First-principles data

Formula	Symmetry	Theory	Result
Ca2Rh3PdSn4	P-4m2	r2SCAN meta-GGA	first-neighbor distance r(Rh–Sn) 2.57 Å; first-neighbor distance r(Pd–Sn) 2.63 Å; first-neighbor distance r(Ca–Sn) 3.43 Å
Pb4SeS3	R-3m	r2SCAN+rVV10	first-neighbor distance r(Pb–S) 2.98 Å; first-neighbor distance r(Pb–Se) 3.05 Å
CaSnGe	Cmcm	r2SCAN meta-GGA	shortest Ge–Ge bond length 2.57 Å; first-neighbor distance r(Sn–Ge) 3.03 Å; first-neighbor distance r(Ca–Ge) 3.07 Å
RbYP2O7	P2_1/c	r2SCAN meta-GGA	first-neighbor distance r(P–O) 1.50 Å; first-neighbor distance r(Y–O) 2.20 Å; first-neighbor distance r(Rb–O) 2.94 Å
Ca2ScRh7P3	I-4m2	r2SCAN meta-GGA	first-neighbor distance r(Rh–P) 2.24 Å; shortest Rh–Rh bond length 2.80 Å; first-neighbor distance r(Sc–Rh) 2.80 Å; first-neighbor distance r(Ca–P) 3.03 Å
V5Cu4Si4	I4/m	r2SCAN meta-GGA	first-neighbor distance r(Cu–Si) 2.28 Å; first-neighbor distance r(V–Si) 2.44 Å
L21 ErCu2In	-	r2SCAN meta-GGA	first-neighbor distance r(Cu–In) 2.83 Å; first-neighbor distance r(Er–Cu) 2.83 Å
Er4Ni13C4	Cmmm	r2SCAN meta-GGA	shortest C–C bond length 1.36 Å; first-neighbor distance r(Ni–C) 1.85 Å; shortest Ni–Ni bond length 2.38 Å; first-neighbor distance r(Er–Ni) 2.60 Å